{"formula": "Heusler SnMnPd2", "xc": "revPBE+D3", "lattice parameter a [Å]": 6.313, "lab value": "a = 6.383 Å (L2_1)"}
{"formula": "ilmenite nickel titanium trioxide", "xc": "r2SCAN0", "lattice parameter a [Å]": 5.005, "c [Å]": 13.726, "lab value": "a = 5.044, c = 13.819 Å (ilmenite)"}